First-principles data

Zr2Li6O7 in C2/c, monoclinic | r2SCAN meta-GGA | principal component of the electric field gradient at the zirconium site: -3.00 ×10²¹ V/m² | asymmetry parameter of the electric field gradient at Zr: 0.05 | Zr quadrupolar coupling magnitude: 12.8 MHz | highest Zr NQR frequency: 3.83 MHz
Ca2N2Se in P-1 | r2SCAN meta-GGA | principal component of the electric field gradient at the selenium site: 3.00 ×10²¹ V/m² | asymmetry parameter of the electric field gradient at Se: 0.38
Au2Rh2Y5 in Cmce, orthorhombic | r2SCAN meta-GGA | principal component of the electric field gradient at the rhodium site: -6.43 ×10²¹ V/m² | asymmetry parameter of the electric field gradient at Rh: 0.57
UCuTlTe3 in Cmcm, orthorhombic | r2SCAN+rVV10 | principal component of the electric field gradient at the thallium site: -4.03 ×10²¹ V/m² | asymmetry parameter of the electric field gradient at Tl: 0.49 | principal component of the electric field gradient at the copper site: -0.50 ×10²¹ V/m² | asymmetry parameter of the electric field gradient at Cu: 0.17 | Cu quadrupolar coupling magnitude: 2.69 MHz | highest Cu NQR frequency: 1.35 MHz
Pt8Te in I4/mmm, tetragonal | r2SCAN meta-GGA | principal component of the electric field gradient at the tellurium site: -1.82 ×10²¹ V/m² | asymmetry parameter of the electric field gradient at Te: 0.00
TmTlS2 in R-3m, rhombohedral | r2SCAN+rVV10 | principal component of the electric field gradient at the thallium site: -8.27 ×10²¹ V/m² | asymmetry parameter of the electric field gradient at Tl: 0.00 | principal component of the electric field gradient at the sulfur site: 1.16 ×10²¹ V/m² | asymmetry parameter of the electric field gradient at S: 0.00 | S quadrupolar coupling magnitude: 1.95 MHz | highest S NQR frequency: 0.974 MHz
Mo6CsSe7 in R-3, rhombohedral | r2SCAN meta-GGA | principal component of the electric field gradient at the cesium site: 2.87 ×10²¹ V/m² | asymmetry parameter of the electric field gradient at Cs: 0.00 | Cs quadrupolar coupling magnitude: 0.238 MHz | highest Cs NQR frequency: 0.051 MHz
Tl2Rb2Br5 in Ima2, orthorhombic | r2SCAN+rVV10 | principal component of the electric field gradient at the rubidium site: -1.05 ×10²¹ V/m² | asymmetry parameter of the electric field gradient at Rb: 0.61 | Rb quadrupolar coupling magnitude: 3.39 MHz | highest Rb NQR frequency: 1.80 MHz
AlPtHo in Pnma, orthorhombic | r2SCAN meta-GGA | principal component of the electric field gradient at the aluminum site: -1.17 ×10²¹ V/m² | asymmetry parameter of the electric field gradient at Al: 0.73 | Al quadrupolar coupling magnitude: 4.16 MHz | highest Al NQR frequency: 1.15 MHz
GaZn12Ag3 in P4/mmm, tetragonal | r2SCAN meta-GGA | principal component of the electric field gradient at the gallium site: 1.07 ×10²¹ V/m² | asymmetry parameter of the electric field gradient at Ga: 0.00 | Ga quadrupolar coupling magnitude: 4.44 MHz | highest Ga NQR frequency: 2.22 MHz
Ru4YSi2 in P42/mnm, tetragonal | r2SCAN meta-GGA | principal component of the electric field gradient at the yttrium site: -3.13 ×10²¹ V/m² | asymmetry parameter of the electric field gradient at Y: 0.53 | principal component of the electric field gradient at the ruthenium site: 3.14 ×10²¹ V/m² | asymmetry parameter of the electric field gradient at Ru: 0.48 | Ru quadrupolar coupling magnitude: 34.9 MHz | highest Ru NQR frequency: 10.1 MHz
In3Hg2AuLi3 in P-62m, hexagonal | r2SCAN meta-GGA | principal component of the electric field gradient at the lithium site: 0.02 ×10²¹ V/m² | principal component of the electric field gradient at the indium site: 5.73 ×10²¹ V/m² | asymmetry parameter of the electric field gradient at In: 0.67 | In quadrupolar coupling magnitude: 107 MHz | highest In NQR frequency: 17.2 MHz
HgSrCsI5 in C2/c, monoclinic | r2SCAN+rVV10 | principal component of the electric field gradient at the cesium site: 5.33 ×10²¹ V/m² | asymmetry parameter of the electric field gradient at Cs: 0.13 | Cs quadrupolar coupling magnitude: 0.442 MHz | highest Cs NQR frequency: 0.095 MHz | principal component of the electric field gradient at the strontium site: -4.98 ×10²¹ V/m² | asymmetry parameter of the electric field gradient at Sr: 0.18
RuZn5 in Cmmm | r2SCAN meta-GGA | principal component of the electric field gradient at the ruthenium site: -5.48 ×10²¹ V/m² | asymmetry parameter of the electric field gradient at Ru: 0.25 | Ru quadrupolar coupling magnitude: 61.0 MHz | highest Ru NQR frequency: 18.1 MHz
Tl3OAt in P63/mmc, hexagonal | r2SCAN+rVV10 | principal component of the electric field gradient at the astatine site: -30.1 ×10²¹ V/m² | asymmetry parameter of the electric field gradient at At: 0.00
Sc2SbTe in P63/mmc, hexagonal | r2SCAN+rVV10 | principal component of the electric field gradient at the scandium site: -0.73 ×10²¹ V/m² | asymmetry parameter of the electric field gradient at Sc: 0.00 | Sc quadrupolar coupling magnitude: 3.89 MHz | highest Sc NQR frequency: 0.834 MHz | principal component of the electric field gradient at the antimony site: 3.04 ×10²¹ V/m² | asymmetry parameter of the electric field gradient at Sb: 0.00
AlZnSr in P-6m2, hexagonal | r2SCAN meta-GGA | principal component of the electric field gradient at the strontium site: -0.50 ×10²¹ V/m² | asymmetry parameter of the electric field gradient at Sr: 0.00 | Sr quadrupolar coupling magnitude: 3.69 MHz | highest Sr NQR frequency: 0.616 MHz | principal component of the electric field gradient at the zinc site: 10.4 ×10²¹ V/m² | asymmetry parameter of the electric field gradient at Zn: 0.00
Ni4ZrMg3 in P4/mmm, tetragonal | r2SCAN meta-GGA | principal component of the electric field gradient at the zirconium site: 0.47 ×10²¹ V/m² | asymmetry parameter of the electric field gradient at Zr: 0.00 | Zr quadrupolar coupling magnitude: 2.00 MHz | highest Zr NQR frequency: 0.600 MHz
InCo3Ti2 in P4/mmm, tetragonal | r2SCAN meta-GGA | principal component of the electric field gradient at the titanium site: 1.79 ×10²¹ V/m² | asymmetry parameter of the electric field gradient at Ti: 0.00 | Ti quadrupolar coupling magnitude: 10.7 MHz | highest Ti NQR frequency: 2.29 MHz | principal component of the electric field gradient at the indium site: -10.2 ×10²¹ V/m² | asymmetry parameter of the electric field gradient at In: 0.00
AlV4C2 in Cmcm, orthorhombic | r2SCAN meta-GGA | principal component of the electric field gradient at the aluminum site: -0.55 ×10²¹ V/m² | asymmetry parameter of the electric field gradient at Al: 0.70 | Al quadrupolar coupling magnitude: 1.95 MHz | highest Al NQR frequency: 0.543 MHz | principal component of the electric field gradient at the carbon site: -0.39 ×10²¹ V/m² | asymmetry parameter of the electric field gradient at C: 0.84
CsGd2Ag3Te5 in Cmcm | r2SCAN+rVV10 | principal component of the electric field gradient at the cesium site: 3.95 ×10²¹ V/m² | asymmetry parameter of the electric field gradient at Cs: 0.47 | Cs quadrupolar coupling magnitude: 0.328 MHz | highest Cs NQR frequency: 0.069 MHz | principal component of the electric field gradient at the gadolinium site: -4.96 ×10²¹ V/m² | asymmetry parameter of the electric field gradient at Gd: 0.42
Mg5LaSr4 in P4/mmm, tetragonal | r2SCAN meta-GGA | principal component of the electric field gradient at the lanthanum site: 3.81 ×10²¹ V/m² | asymmetry parameter of the electric field gradient at La: 0.00 | La quadrupolar coupling magnitude: 19.0 MHz | highest La NQR frequency: 4.06 MHz
La2Pd2Cu15 in R-3m | r2SCAN meta-GGA | principal component of the electric field gradient at the lanthanum site: 2.12 ×10²¹ V/m² | asymmetry parameter of the electric field gradient at La: 0.00 | La quadrupolar coupling magnitude: 10.6 MHz | highest La NQR frequency: 2.27 MHz | principal component of the electric field gradient at the palladium site: 8.18 ×10²¹ V/m² | asymmetry parameter of the electric field gradient at Pd: 0.00
Sc3CBi in Cmcm, orthorhombic | r2SCAN meta-GGA | principal component of the electric field gradient at the carbon site: 0.41 ×10²¹ V/m² | asymmetry parameter of the electric field gradient at C: 0.55 | principal component of the electric field gradient at the bismuth site: 41.6 ×10²¹ V/m² | asymmetry parameter of the electric field gradient at Bi: 0.47 | Bi quadrupolar coupling magnitude: 424 MHz | highest Bi NQR frequency: 69.5 MHz